Calculated properties

| crystal | space group | method | stiffness coefficient c24 [GPa] | stiffness coefficient c25 [GPa] | stiffness coefficient c26 [GPa] | stiffness coefficient c34 [GPa] | stiffness coefficient c35 [GPa] | stiffness coefficient c36 [GPa] |
|---|---|---|---|---|---|---|---|---|
| Ba4Co3NbO12 | P1, triclinic | r2SCAN+U | 4.1 | 0.0 | 0.5 | -2.7 | 0.9 | -0.5 |